DFT results

* La3Rh2Ga3 (No. 189): r2SCAN electric field gradient Vzz at La 9.33 ×10²¹ V/m², (Vxx − Vyy)/Vzz at the La site 0.38, magnitude of CQ(La) 46.5 MHz, frequency of the uppermost La NQR line 9.81 MHz, electric field gradient Vzz at Rh 11.9 ×10²¹ V/m², (Vxx − Vyy)/Vzz at the Rh site 0.00
* Y2Pt8Sb (No. 38): r2SCAN E_form -0.79 eV/atom
* Sc4ZrAl (No. 65): r2SCAN magnitude of CQ(Al) 2.34 MHz, frequency of the uppermost Al NQR line 0.639 MHz
* CaSe2 (No. 205): r2SCAN+rVV10 shortest Se–Se distance 2.38 Å, distance between the nearest calcium and selenium atoms 2.95 Å
* Pd6Pt3Zn (P21/m): r2SCAN DOS at the Fermi level 1.38 per eV per atom
* Y2Zn6Al (No. 12): r2SCAN real part of the dielectric function at 633 nm -4.5, imaginary part of the relative permittivity at 633 nm 19
* Sr3In2Ga3 (No. 63): r2SCAN ⟨ε2^inter⟩ (800–2500 nm) 23
* HfSnS4 (No. 12): r2SCAN+rVV10 ratio of bulk modulus to shear modulus 1.61, compressional wave velocity 3.56 km/s, transverse sound velocity 2.07 km/s, vm 2.30 km/s, Debye temperature (ΘD) 241 K, minimum lattice thermal conductivity 0.53 W/m·K
* Rh5IrPd2 (No. 139): r2SCAN real part of the dielectric function at 633 nm -34, imaginary part of the relative permittivity at 633 nm 29
* Hf2NbPd (No. 123): r2SCAN volume per atom 18.8 Å^3/atom
* Mg8Rh2Cu (No. 12): r2SCAN bulk modulus K 62 GPa
* Ti2Mn (No. 140): r2SCAN E_form 0.02 eV/atom